| Formula | Symmetry | Case | Theory | Result | lab value |
|---|---|---|---|---|---|
| A15 V3Pd | - | - | LAK | density of states within about 0.2 eV of the Fermi level 1.435 states/eV per atom | - |
| monoclinic CuAlTe2 | Pm, No. 6 | external pressure of 0.5 GPa | rVV10 | calculated smallest direct gap 0.717 eV | CuAlTe2 (I-42d) at ambient pressure: band gap = 2.06 eV (approximate) |